An O atom (bonded to 1 In, 1 Ga and 1 Zn; 2.86 Å from the defect) at an O vacancy holding one H (charge +1; as H on metal; the missing O was bonded to 2 Ga and 1 Zn; nearest metals Ga at 1.7 Å, Zn at 1.8 Å, Ga at 2.1 Å, Zn at 3.6 Å and In at 3.6 Å) in amorphous InGaZnO4 (cooled at 3 K/ps) was studied in r²SCAN (remark: not checked against measurements; a learned potential made the glass; includes a lasting rearrangement of the glass; without the cell's charged background, about 0.2 eV higher per unit of positive charge; with the core hole its sign may differ), where its initial-state O 1s binding-energy shift (relative to its element's mean in the defect-free film) equals -0.02 eV and its initial-state O 1s binding-energy shift (relative to the same atom without the defect) equals 0.04 eV.